First-principles data

With transition-state theory on rev-vdW-DF2//r²SCAN+rVV10, we obtain for the reaction C2H2N3* + H2 → triazole + H* at a full inhibitor layer of 1,2,4-triazole (bound by triazole + OH* → C2H2N3* + H2O; 3.4 per nm²) on amorphous SiO<sub>2</sub> surface bearing 4.1 OH groups per nm² (lateral cell area 1.45 nm², under 10 Pa of gas) (remark: r2SCAN+rVV10 missed its lab check on layers' densities and losses; one patch of a glass that a learned potential made; the loss may only thin the layer; the slab has a lower form) a log10 of the net rate per site in s⁻¹, ignoring competing reactions (150 °C) of -12.7, a log10 of the net rate per site in s⁻¹, ignoring competing reactions (250 °C) of -9.8, a log10 of the net rate per site in s⁻¹, ignoring competing reactions (350 °C) of -7.9 and a log10 of the net rate per site in s⁻¹, ignoring competing reactions (450 °C) of -6.5. Calculations on the reaction Hf(NEtMe)4 → HfC12H32N4(H)* (in which the surface's O-H bond parts, with what it took from the surface in brackets; Hf(NEtMe)4 = tetrakis(ethylmethylamido)hafnium) at a full inhibitor layer of trimethoxy(propyl)silane (bound by Si(nPr)(OMe)3 + H* → SiC5H13O2* + CH4O; 2.5 per nm²) on amorphous HfO<sub>2</sub> surface bearing 6.7 OH groups per nm² (lateral cell area 1.19 nm², under 10 Pa of gas) with transition-state theory on ωB97M-V//r²SCAN+rVV10 (remark: not checked against measurements; an unconfirmed saddle; one patch of a glass that a learned potential made; other bonds change too; the product can fall back, so it assumes a further step that takes 1 s; with estimated vibrations) yield a log10 of the net rate per site in s⁻¹, ignoring competing reactions (150 °C) of -20.4, a log10 of the net rate per site in s⁻¹, ignoring competing reactions (250 °C) of -20.1 and a log10 of the net rate per site in s⁻¹, ignoring competing reactions (350 °C) of -20.1. With transition-state theory on optB88-vdW//r²SCAN+rVV10, we obtain for the reaction aniline → NHPh* + H* (by N-H scission, opening one of the surface's Si-N bonds) on β-Si<sub>3</sub>N<sub>4</sub>(0001) (surface groups per nm²: 6.0 Si-H, 6.0 NH) (lateral cell area 1.50 nm², under 10 Pa of gas) (remark: r2SCAN+rVV10 missed its lab check on sticking probabilities; the product can fall back, so it assumes a further step that takes 1 s; with estimated vibrations) a log10 of the net rate per site in s⁻¹, ignoring competing reactions (150 °C) of -26.0, a log10 of the net rate per site in s⁻¹, ignoring competing reactions (250 °C) of -23.7, a log10 of the net rate per site in s⁻¹, ignoring competing reactions (350 °C) of -22.1 and a log10 of the net rate per site in s⁻¹, ignoring competing reactions (450 °C) of -20.9. With transition-state theory on optB88-vdW//r²SCAN+rVV10, we obtain for the reaction HfCp(NMe2)3 → Hf(C5H5)(NMe2)2* + NMe2* (HfCp(NMe2)3 = (cyclopentadienyl)tris(dimethylamido)hafnium) at a full inhibitor layer of methanethiol (bound by MeSH → CH3S* + ½ H2; 6.3 per nm²), less one molecule per cell, on clean (0001) surface of ruthenium (lateral cell area 1.57 nm², under 10 Pa of gas) (remark: not checked against measurements; the inhibitors move aside, over an unknown barrier; the product can fall back, so it assumes a further step that takes 1 s; with estimated vibrations) a log10 of the net rate per site in s⁻¹, ignoring competing reactions (150 °C) of -36.3, a log10 of the net rate per site in s⁻¹, ignoring competing reactions (250 °C) of -33.3 and a log10 of the net rate per site in s⁻¹, ignoring competing reactions (350 °C) of -31.2. Calculations on the reaction O-H* + Mo(MeCp)(CO)2(NO) → O-Mo(CO)2(NO)* + MeCpH (Mo(MeCp)(CO)2(NO) = dicarbonyl(methylcyclopentadienyl)(nitrosyl)molybdenum) at a full inhibitor layer of aniline (bound by aniline + OH* → C6H6N* + H2O; 4.5 per nm²) on amorphous Al<sub>2</sub>O<sub>3</sub> surface bearing 7.2 OH groups per nm² (lateral cell area 1.11 nm², under 10 Pa of gas) with transition-state theory on rev-vdW-DF2//r²SCAN+rVV10 (remark: not checked against measurements; from a constrained structure, not a true saddle; one patch of a glass that a learned potential made; the final products' energy is unknown; the slab has a lower form; with estimated vibrations) yield a log10 of the net rate per site in s⁻¹, ignoring competing reactions (150 °C) of -87.9, a log10 of the net rate per site in s⁻¹, ignoring competing reactions (250 °C) of -71.6 and a log10 of the net rate per site in s⁻¹, ignoring competing reactions (350 °C) of -60.4. With transition-state theory on r²SCAN+rVV10, we obtain for the reaction [C2H3O2]* + AlMe3 → Me* + [C2H3O2]AlMe2* (AlMe3 = trimethylaluminium) at a full inhibitor layer of acetic acid (bound by AcOH → C2H3O2* + ½ H2; 7.4 per nm²), less one molecule per cell, on clean (110) surface of tungsten (lateral cell area 1.48 nm², under 10 Pa of gas) (remark: not checked against measurements; from a constrained structure, not a true saddle; the final products' energy is unknown; with estimated vibrations) a log10 of the net rate per site in s⁻¹, ignoring competing reactions (150 °C) of -27.8, a log10 of the net rate per site in s⁻¹, ignoring competing reactions (250 °C) of -22.9 and a log10 of the net rate per site in s⁻¹, ignoring competing reactions (350 °C) of -19.5.